Simulation summary

CdVSbO6 (P-31c) was studied in r2SCAN shifted to the HSE06 gap, where its ordinary refractive index at 589 nm equals 2.51 and its real part of the refractive index for E ∥ c at 589 nm equals 2.35.

monoclinic KHgIBr2 (P21/m, No. 11) was studied in r2SCAN+rVV10 shifted to the HSE06 gap, where its refractive index along the b axis at 589 nm equals 1.98, its refractive index at 589 nm approximately along c* equals 2.00 and its 589 nm refractive index along an indicatrix axis inclined at 5° to a equals 2.28.

monoclinic Ga2AlCrSe6 (C2/c, No. 15) was studied in r2SCAN shifted to the HSE06 gap, where its 589 nm refractive index along an indicatrix axis inclined at 22° to a equals 3.38, its n(589 nm) at 11° from c equals 3.42 and its refractive index along the b axis at 589 nm equals 3.42.

Within r2SCAN+rVV10 shifted to the HSE06 gap, tetragonal CH3O7PrS (P43, No. 78) is found to have an ordinary refractive index at 589 nm of 1.68 and a real part of the refractive index for E ∥ c at 589 nm of 1.66.

Within r2SCAN shifted to the HSE06 gap, monoclinic BiSbO4 (P21/c, No. 14) is found to have a n(589 nm) at 29° from c of 2.24, a refractive index along the b axis at 589 nm of 2.31 and a 589 nm refractive index along an indicatrix axis inclined at 46° to a of 2.42.

Within r2SCAN+rVV10 shifted to the HSE06 gap, orthorhombic KGdBeSe3 (Cmcm, No. 63) is found to have an a-axis refractive index at 589 nm of 2.49, a refractive index along the b axis at 589 nm of 2.30 and a real part of the refractive index for E ∥ c at 589 nm of 2.47.

Within r2SCAN shifted to the HSE06 gap, tetragonal Rb2PaMoO6 (I4/mmm, No. 139) is found to have an ordinary refractive index at 589 nm of 2.48 and a real part of the refractive index for E ∥ c at 589 nm of 2.30.

Within r2SCAN+rVV10 shifted to the HSE06 gap, orthorhombic Na2ZnPo2 (Ibam, No. 72) is found to have an a-axis refractive index at 589 nm of 3.12, a refractive index along the b axis at 589 nm of 3.20 and a real part of the refractive index for E ∥ c at 589 nm of 3.30.

trigonal K3AcSb2O6 (P-3m1, No. 164) was studied in r2SCAN shifted to the HSE06 gap, where its ordinary refractive index at 589 nm equals 1.91 and its real part of the refractive index for E ∥ c at 589 nm equals 1.82.

triclinic C13H12N2O (P-1, No. 2) was studied in r2SCAN+rVV10 shifted to the HSE06 gap, where its refractive index at 589 nm in a direction 38° from the b axis equals 1.60, its 589 nm refractive index along an indicatrix axis inclined at 13° to a equals 1.92 and its n(589 nm) at 39° from c equals 2.12.

orthorhombic ordered LuSBr0.5Cl0.5 (Pmm2, No. 25) was studied in r2SCAN+rVV10 shifted to the HSE06 gap, where its a-axis refractive index at 589 nm equals 2.21, its refractive index along the b axis at 589 nm equals 2.29 and its real part of the refractive index for E ∥ c at 589 nm equals 2.11.

Within r2SCAN+rVV10 shifted to the HSE06 gap, Rb3Y3PaSe8 (R-3m) is found to have an ordinary refractive index at 589 nm of 2.32 and a real part of the refractive index for E ∥ c at 589 nm of 2.15.

Within r2SCAN+rVV10 shifted to the HSE06 gap, LiTlTcCl6 (P-31c) is found to have an ordinary refractive index at 589 nm of 2.13 and a real part of the refractive index for E ∥ c at 589 nm of 2.20.

Within r2SCAN shifted to the HSE06 gap, tetragonal Rb2K5Au3O2 (I4/mmm, No. 139) is found to have an ordinary refractive index at 589 nm of 2.17 and a real part of the refractive index for E ∥ c at 589 nm of 2.35.

Within r2SCAN+rVV10 shifted to the HSE06 gap, rhombohedral K3NaCe3S8 (R-3m, No. 166) is found to have an ordinary refractive index at 589 nm of 3.05 and a real part of the refractive index for E ∥ c at 589 nm of 2.39.

Within r2SCAN+rVV10 shifted to the HSE06 gap, monoclinic Tl4BiF7 (C2/m, No. 12) is found to have a refractive index along the b axis at 589 nm of 1.95, an index of refraction at 589 nm for light polarized perpendicular to the ab-plane of 2.00 and an a-axis refractive index at 589 nm of 2.11.